We ran DFT (r2SCAN) on ordered Mg$_{0.5}$Cd$_{0.5}$S in Pmc2$_{1}$, No. 26 and found that its E$_{f}$ is -1.23 eV/atom.

We ran DFT-PBEsol on NiGe$_{3}$S$_{2}$Te$_{2}$ in R$\bar{3}$m, No. 166 and found that its E$_{f}$ is -0.08 eV/atom.

When Cd$_{3}$SbBr$_{3}$ in Pm$\bar{3}$m, No. 221 is calculated with PET-OMat-S (machine-learned potential), the E$_{f}$ is -0.58 eV/atom.

When LiRuC2O6 in R-3 is calculated with DFT (r2SCAN), the E$_{f}$ is -1.50 eV/atom.

As measured, CuAl (C2/m) has a formation enthalpy of -9.5 kcal/mol (298 K). We ran DFT (LDA) on CuAl in P$\bar{6}$m2, No. 187 (remark: doubtful: it includes the strain energy of another functional's geometry) and found that its E$_{f}$ is -0.02 eV/atom.

When Ti$_{5}$C$_{4}$N in Immm, No. 71 is calculated with revTPSS (remark: doubtful: it includes the strain energy of another functional's geometry), the E$_{f}$ is -1.19 eV/atom.

When Ca2TiO3F2 in P4/nmm is calculated with vdW-DF-C09 (remark: doubtful: it includes the strain energy of another functional's geometry), the E$_{f}$ is -3.71 eV/atom.

We ran rev-vdW-DF2 on Bi3ScS3Te3 in Pm and found that its E$_{f}$ is -0.69 eV/atom.

We ran PET-MAD-S 1.6 (machine-learned potential) on BaZrN2 in I-42d and found that its E$_{f}$ is -1.48 eV/atom.

When RbAsCl4 in C2 is calculated with DFT-PBEsol, the E$_{f}$ is -1.18 eV/atom.

We ran rev-vdW-DF2 on Ti$_{2}$P in Pnma, No. 62 (remark: doubtful: it includes the strain energy of another functional's geometry) and found that its E$_{f}$ is -1.12 eV/atom.

We ran WC on BaGa$_{2}$B$_{2}$O$_{7}$ in R32, No. 155 and found that its E$_{f}$ is -2.30 eV/atom.

When CsAsF4 in C2 is calculated with RPA@r2SCAN, the E$_{f}$ is -2.54 eV/atom.

We ran vdW-DF2 on CF$_{2}$OS in P2$_{1}$/c, No. 14 and found that its E$_{f}$ is -1.14 eV/atom.

We ran DFT (r2SCAN) on BaAg2SiS3Se in Cmm2 and found that its E$_{f}$ is -1.04 eV/atom.

In experiments on AlSb (zincblende, F-43m), the formation enthalpy is -50.2 kJ/mol (300 K). We ran RPA@r2SCAN on AlSb in P6$_{3}$/mmc, No. 194 (remark: doubtful: it includes the strain energy of another functional's geometry) and found that its E$_{f}$ is -0.07 eV/atom.

When MnRhPt$_{6}$ in I4/mmm, No. 139 is calculated with DFT (r2SCAN) (remark: doubtful: it includes the strain energy of another functional's geometry), the E$_{f}$ is -0.28 eV/atom.

When Sr2SnRuO6 in C2/m is calculated with DFT (r2SCAN), the E$_{f}$ is -2.25 eV/atom.

When Y$_{2}$S$_{2}$Se in C2/m, No. 12 is calculated with DFT (r2SCAN), the E$_{f}$ is -2.34 eV/atom.

We ran optPBE-vdW on Ag$_{4}$HgGe$_{2}$O$_{7}$ in Cc, No. 9 (remark: doubtful: it includes the strain energy of another functional's geometry) and found that its E$_{f}$ is -0.86 eV/atom.

We ran r2SCAN+rVV10 on Ga$_{2}$SnGeSb$_{2}$Te$_{8}$ in Pm, No. 6 and found that its E$_{f}$ is -0.16 eV/atom.

We ran DFT (r2SCAN) on Ni$_{5}$Li$_{2}$Sn in I4/mmm, No. 139 (remark: doubtful: it includes the strain energy of another functional's geometry) and found that its E$_{f}$ is 0.06 eV/atom.

We ran DFT (r2SCAN) on IrPt$_{2}$AgAl$_{4}$ in Pmmm, No. 47 and found that its E$_{f}$ is -0.75 eV/atom.

When In$_{3}$Ga$_{2}$P$_{2}$As$_{3}$ in Imm2, No. 44 is calculated with DFT-PBEsol, the E$_{f}$ is -0.23 eV/atom.

We ran DFT-PBEsol on Y2ScGaN4 in I-4m2 and found that its E$_{f}$ is -1.38 eV/atom.

When PdCo$_{2}$Sn$_{4}$ in R$\bar{3}$m, No. 166 is calculated with PET-OMat-S (machine-learned potential), the E$_{f}$ is -0.16 eV/atom.

We ran DFT-PBEsol on BaMoAsO$_{6}$ in P$\bar{3}$1c, No. 163 (remark: doubtful) and found that its E$_{f}$ is -2.10 eV/atom.

When Zn2GePbP4 in I-4 is calculated with DFT (r2SCAN), the E$_{f}$ is -0.17 eV/atom.

When GaAl$_{6}$P$_{2}$As$_{5}$ in Imm2, No. 44 is calculated with DFT (r2SCAN), the E$_{f}$ is -0.63 eV/atom.

When BeHgZn₂Te₄ in R3m, No. 160 is calculated with DFT (r2SCAN), the E$_{f}$ is -0.40 eV/atom.

When Ni$_{2}$CoCuSn$_{4}$ in P$\bar{3}$m1, No. 164 is calculated with AM05 (remark: doubtful: it includes the strain energy of another functional's geometry), the E$_{f}$ is -0.18 eV/atom.

We ran DFT-PBEsol on In$_{4}$Al$_{3}$P$_{5}$As$_{2}$ in R3m, No. 160 and found that its E$_{f}$ is -0.31 eV/atom.